First-principles data

W₂MoO₉ [Cmmm, #65], -2% biaxial strain in the (001) plane by DFT-PBEsol → unit cell dimension a 7.259 Å, lattice constant b 12.54 Å, lattice parameter c 3.811 Å, mass per unit volume 5.816 g/cm³, mean nearest-neighbour (NN) spacing 1.881 Å, shortest O nearest-neighbour distance 1.868 Å